Calculated properties

Task: estimate the DFT (r2SCAN) result for tetragonal SrCuBi (P4/nmm).
Answer: a 4.754 angstrom and c lattice constant 7.235 angstrom

Task: estimate the r²SCAN+D3(BJ) result for trigonal Ga2TeSe (P3m1).
Answer: a 3.921 angstrom and c lattice constant 24.64 angstrom

Task: estimate the DFT (r2SCAN) result for Ga incorporated on the Pd sublattice (GaPd) in orthorhombic Pd2B (Pnnm) (1 in every 16 substituted).
Answer: a 4.561 angstrom, cell length b 5.286 angstrom, c lattice constant 3.184 angstrom, average bond length at the dopant site (3 nearest neighbors) 2.286 angstrom and per-atom volume change ΔV/V0 0.814 %

Q: What does DFT (r2SCAN) give for TiCo (P4/mmm)?
A: The a is 2.987 angstrom, the c lattice constant is 2.990 angstrom, the mass density is 6.647 g cm⁻³, the avg. NN distance rNN is 2.588 angstrom and the Co–neighbour distance averaged over the 12 closest atoms is 2.721 angstrom.

Task: estimate the DFT (r2SCAN) result for tetragonal Ca2Ni4PAs3 (P-4m2).
Answer: a 4.077 angstrom and c lattice constant 9.467 angstrom

Q: What does DFT (PBEsol) give for rhombohedral GaAl4P4As (R3m)?
A: The a is 3.892 angstrom and the c lattice constant is 47.68 angstrom.

Task: estimate the DFT (PBEsol) result for TiMnCoGe (F-43m).
Answer: a 5.755 angstrom, mass density 8.167 g cm⁻³, avg. NN distance rNN 2.492 angstrom and minimum atomic pair distance r_min 2.492 angstrom

Q: What does DFT (r2SCAN) give for Au substituting for Al in Pt3Al (I4/mcm) (1 in 8)?
A: The a is 5.527 angstrom, the c lattice constant is 7.785 angstrom, the average bond length at the dopant site (12 nearest neighbors) is 2.819 angstrom and the per-atom volume change ΔV/V0 is 0.759 %.

Task: estimate the DFT (r2SCAN) result for orthorhombic Sc2ZnN (Cmcm).
Answer: a 3.181 angstrom, cell length b 17.02 angstrom, c lattice constant 4.450 angstrom, mass density 4.668 g cm⁻³, avg. NN distance rNN 2.313 angstrom and minimum atomic pair distance r_min 2.202 angstrom

Q: What does r²SCAN+D3(BJ) give for V substituting for Zr in Zr3TiSe8 (R-3m) (1 in 6)?
A: The a is 7.370 angstrom, the c lattice constant is 18.87 angstrom, the average bond length at the dopant site (6 nearest neighbors) is 2.564 angstrom and the per-atom volume change ΔV/V0 is -2.647 %.

Task: estimate the DFT (r2SCAN) result for Mo incorporated on the Nb sublattice (MoNb) (next to 2 Au and 12 Nb) in tetragonal Nb3Au2 (I4/mmm) (1 in every 15 substituted).
Answer: a 3.390 angstrom, c lattice constant 15.30 angstrom, average bond length at the dopant site (14 nearest neighbors) 3.015 angstrom and per-atom volume change ΔV/V0 -0.665 %

Q: What does DFT (r2SCAN) give for Cd incorporated on the Mg sublattice (CdMg) in tetragonal Ca2MgCu4 (I4/mcm) (1 in every 4 substituted)?
A: The a is 7.505 angstrom, the c lattice constant is 10.14 angstrom, the average bond length at the dopant site (8 nearest neighbors) is 2.909 angstrom and the per-atom volume change ΔV/V0 is -0.356 %.